DFT results

| crystal | case | functional | remark | QTAIM charge of the attacked P center [e] | AIM charge on the departing oxygen atom [e] | Bader charge on the Br atom of the molecule [e] | Bader charge q(H) of the transferred atom [e] |
|---|---|---|---|---|---|---|---|
| BPSG (Si$_{28}$B$_{6}$P$_{4}$O$_{75}$ model, Si:B:P = 14:3:2) | reaction P-O + HBr → P-Br + H-O of one molecule with one P-O bond, at one 1.58 Å bond picked for a low transition state and for a low product, with the attacked P bonded to 4 O, and the leaving O to 1 P and 1 Si at an angle of 137° to the bond, with the molecule beside it, before it reacts | r2SCAN+rVV10 | the glass is a bond-switching model | 3.78 | -1.59 | -0.32 | 0.30 |